DFT-HSE06 run on Pca2_1 HfO2:(Y,Si) with 6.25% Y and 3.12% Si on the cation sublattice and 1.56% charge-compensating V_O on the O sublattice, no applied stress, random alloy modelled by one Hf29Y2SiO63 SQS, single-domain, axis convention: 1 the longest axis, 3 parallel to P on the fluorite-referenced branch (remark: not checked against measurements) finished: elastic stiffness constant C11 = 333 GPa, elastic stiffness constant C22 = 381 GPa, elastic stiffness constant C33 = 393 GPa, elastic stiffness constant C23 = 125 GPa, elastic stiffness constant C13 = 104 GPa, elastic stiffness constant C12 = 125 GPa